Compound & Symmetry & Case & Method & Remark & Result \\
\hline
ordered In$_{0.5}$Al$_{0.5}$P & P$\bar{4}$m2, tetragonal & Sn substitutional on In, atoms exchanged with reservoirs of the pure elements & HSE06 & a lower state may be missing; not checked against measurements & formation energy with Fermi level in mid gap 0.72 eV; most stable charge with Fermi level in mid gap 1 e; formation energy with Fermi level at valence band top (charge +1) -0.41 eV; formation energy with Fermi level at valence band top (charge 0) 1.70 eV; formation energy with Fermi level at valence band top (charge -1) 3.87 eV \\
luzonite Ga$_{0.75}$Al$_{0.25}$As & - & Cr substitutional on Al, ordered compound, μ$_{i}$ set to the pure elements & rev-vdW-DF2 with HSE06 band edges & not checked against measurements & formation energy with Fermi level in mid gap 2.18 eV; most stable charge with Fermi level in mid gap 0.00 e \\
3R-InSe & - & Fe interstitial defect, atoms exchanged with reservoirs of the pure elements & r²SCAN+rVV10 with HSE06 band edges & a lower state may be missing; not checked against measurements & formation energy with Fermi level in mid gap 1.85 eV; most stable charge with Fermi level in mid gap 1 e \\
GaAlSb2 & P-4m2 & Ru on Al's site, an ordered alloy, with the pure elements as reservoirs & r²SCAN+rVV10 with HSE06 band edges & not checked against measurements & formation energy with Fermi level in mid gap 2.33 eV; most stable charge with Fermi level in mid gap 1 e \\
B1 PbSe & - & C substitutional on Pb, atoms exchanged with reservoirs of the pure elements & rev-vdW-DF2 with HSE06 band edges & not checked against measurements & formation energy with Fermi level in mid gap 5.28 eV; most stable charge with Fermi level in mid gap 2 e \\
rhombohedral Bi2Te3 & R-3m & Na on Bi's site, with the pure elements as reservoirs & rev-vdW-DF2 with HSE06 band edges & not checked against measurements & formation energy with Fermi level in mid gap -0.50 eV; most stable charge with Fermi level in mid gap -2 e \\
tetragonal BaTiO3 & P4mm & Pb on Ti's site, with the pure elements as reservoirs & HSE06 & the perfect host is probably unstable at 0 K; a hybrid suits this metal reservoir poorly; not checked against measurements & formation energy with Fermi level in mid gap 7.95 eV; most stable charge with Fermi level in mid gap 0.00 e; formation energy with Fermi level at valence band top (charge 0) 7.95 eV; formation energy with Fermi level at valence band top (charge -2) 12.93 eV \\
MgZnSe2 & P-4m2 & Bi on Zn's site, an ordered alloy, with the pure elements as reservoirs & r²SCAN+rVV10 with HSE06 band edges & not checked against measurements & formation energy with Fermi level in mid gap 1.94 eV; most stable charge with Fermi level in mid gap 1 e \\
ordered GeSe$_{0.75}$S$_{0.25}$ & P$\bar{1}$, triclinic & Nb substitutional on Ge, ordered alloy, Wyckoff site 2i with 1 S and 2 Se neighbors at an average distance of 2.53 Å, chemical potentials of the pure elements & HSE06 & a hybrid suits this metal reservoir poorly; not checked against measurements & formation energy with Fermi level in mid gap -0.25 eV; most stable charge with Fermi level in mid gap 0.00 e; formation energy with Fermi level at valence band top (charge +2) -0.88 eV; formation energy with Fermi level at valence band top (charge +1) -0.83 eV; formation energy with Fermi level at valence band top (charge 0) -0.25 eV; formation energy with Fermi level at valence band top (charge -1) 1.01 eV \\
As$_{2}$Se$_{3}$ & C2/m, monoclinic & Ba substitutional on As, Wyckoff position 4i, 6-fold coordinated by Se at 2.68 Å on average, Δμ$_{i}$ = 0 for all elements (elemental references) & rev-vdW-DF2 with HSE06 band edges & not converged with the cell's size; not checked against measurements & formation energy with Fermi level in mid gap -2.68 eV; most stable charge with Fermi level in mid gap -1 e \\
HfSiO$_{4}$ & I4$_{1}$/amd, tetragonal & vanadium substitutional on Hf, atoms exchanged with reservoirs of the pure elements & r²SCAN with HSE06 band edges & not checked against measurements & formation energy with Fermi level in mid gap 4.93 eV; most stable charge with Fermi level in mid gap -1 e \\
ZrSiO$_{4}$ & I4$_{1}$/amd, tetragonal & Pb substitutional on Si, atoms exchanged with reservoirs of the pure elements & r²SCAN with HSE06 band edges & not converged with the cell's size; not checked against measurements & formation energy with Fermi level in mid gap 9.46 eV; most stable charge with Fermi level in mid gap 0.00 e \\
ordered Hf$_{0.5}$Zr$_{0.5}$O$_{2}$ & Cmmm, orthorhombic & Li substitutional on Hf, atoms exchanged with reservoirs of the pure elements & rev-vdW-DF2 with HSE06 band edges & not checked against measurements & formation energy with Fermi level in mid gap 6.17 eV; most stable charge with Fermi level in mid gap -3 e \\
ordered In$_{0.25}$Al$_{0.75}$As & P$\bar{4}$3m, cubic & S substitutional on As, ordered compound, μ$_{i}$ set to the pure elements & rev-vdW-DF2 with HSE06 band edges & not checked against measurements & formation energy with Fermi level in mid gap -0.50 eV; most stable charge with Fermi level in mid gap 1 e \\
MgZn7Se8 & F-43m & Ge on Zn's site, an ordered alloy, on the 4b site with 4 Se neighbours at a mean 2.47 Å, with the pure elements as reservoirs & r²SCAN with HSE06 band edges & not checked against measurements & formation energy with Fermi level in mid gap 2.31 eV; most stable charge with Fermi level in mid gap 1 e \\
ordered AlSb$_{0.125}$As$_{0.875}$ & F$\bar{4}$3m, cubic & Mn interstitial defect, ordered compound, μ$_{i}$ set to the pure elements & rev-vdW-DF2 with HSE06 band edges & a lower state may be missing; not checked against measurements & formation energy with Fermi level in mid gap 1.84 eV; most stable charge with Fermi level in mid gap 2 e \\
ferroelectric LiTaO$_{3}$ & - & Pt interstitial defect, atoms exchanged with reservoirs of the pure elements & r²SCAN with HSE06 band edges & a lower state may be missing; an unsure finite-size correction; the guest may have taken a host atom's site; not checked against measurements & formation energy with Fermi level in mid gap 2.75 eV; most stable charge with Fermi level in mid gap 4 e \\
ordered In$_{0.75}$Al$_{0.25}$As & P$\bar{4}$3m, cubic & Be substitutional on Al, ordered compound, μ$_{i}$ set to the pure elements & rev-vdW-DF2 with HSE06 band edges & not checked against measurements & formation energy with Fermi level in mid gap 0.90 eV; most stable charge with Fermi level in mid gap -1 e \\
ordered AlSb$_{0.5}$As$_{0.5}$ & P$\bar{4}$m2, tetragonal & Mo interstitial defect, ordered compound, μ$_{i}$ set to the pure elements & r²SCAN+rVV10 with HSE06 band edges & a lower state may be missing; not checked against measurements & formation energy with Fermi level in mid gap 2.36 eV; most stable charge with Fermi level in mid gap 1 e \\
ordered Mg$_{0.75}$Cd$_{0.25}$Te & P$\bar{4}$3m, cubic & vanadium substitutional on Mg, ordered compound, μ$_{i}$ set to the pure elements & rev-vdW-DF2 with HSE06 band edges & not checked against measurements & formation energy with Fermi level in mid gap 2.48 eV; most stable charge with Fermi level in mid gap 1 e \\
GaSb & - & Co interstitial defect, atoms exchanged with reservoirs of the pure elements & r²SCAN+rVV10 with HSE06 band edges & an unsure finite-size correction; a lower state may be missing; not checked against measurements & formation energy with Fermi level in mid gap 1.87 eV; most stable charge with Fermi level in mid gap 1 e \\
alpha-TeO$_{2}$ & - & Ca substitutional on Te, atoms exchanged with reservoirs of the pure elements & HSE06 & not checked against measurements & formation energy with Fermi level in mid gap -4.61 eV; most stable charge with Fermi level in mid gap -2 e; formation energy with Fermi level at valence band top (charge 0) -2.81 eV; formation energy with Fermi level at valence band top (charge -2) -0.42 eV \\
ordered ZnSe$_{0.25}$S$_{0.75}$ & P$\bar{4}$3m, cubic & N interstitial defect, ordered compound, μ$_{i}$ set to the pure elements & r²SCAN with HSE06 band edges & a lower state may be missing; not checked against measurements & formation energy with Fermi level in mid gap 3.38 eV; most stable charge with Fermi level in mid gap 0.00 e \\
romarchite (SnO) & - & Mn interstitial defect, atoms exchanged with reservoirs of the pure elements & HSE06 & an unsure finite-size correction; a lower state may be missing; a hybrid suits this metal reservoir poorly; not checked against measurements & formation energy with Fermi level in mid gap 1.84 eV; most stable charge with Fermi level in mid gap 1 e; formation energy with Fermi level at valence band top (charge +2) 1.67 eV; formation energy with Fermi level at valence band top (charge +1) 1.67 eV; formation energy with Fermi level at valence band top (charge 0) 1.85 eV \\